{"formula": "HfWO₄", "sg": "Pmn2₁, #31", "xc": "PBE", "formation energy per atom [eV/atom]": -2.51}
{"formula": "lanthanum aluminate", "sg": "Cm, #8", "xc": "MACE-MPA-0 (machine-learned potential)", "formation energy per atom [eV/atom]": -3.25, "expt.": "LaAlO3 (perovskite, R-3c): formation enthalpy -1801.6 kJ/mol (298 K)"}
{"formula": "Ba₃Ca₃GaBiO₂", "sg": "P4̄m2, #115", "xc": "PBE", "formation energy per atom [eV/atom]": -1.37}
{"formula": "NaMn₂InTe₄", "sg": "I4̄2m, #121", "xc": "PBE", "formation energy per atom [eV/atom]": -0.34}
{"formula": "HfNbO₄", "sg": "P4̄m2, #115", "xc": "PBE", "formation energy per atom [eV/atom]": -2.93}
{"formula": "zinc germanium nitride", "sg": "P6̄m2, #187", "xc": "PBE+D3(BJ)", "formation energy per atom [eV/atom]": 0.66}
{"formula": "Tl₃AlGa₂S₃Se₃", "sg": "Cm, #8", "xc": "PET-MAD-S 1.6+D3(BJ) (machine-learned potential)", "formation energy per atom [eV/atom]": -0.51}
{"formula": "KNaBi2O6", "sg": "R3", "xc": "PBE", "formation energy per atom [eV/atom]": -1.15}